Simulation summary

Calculations on RuMo2SiN2 [P4mm, No. 99] with r²SCAN yield an average DOS within approximately ±0.2 eV of the Fermi level of 0.766 states/eV per atom.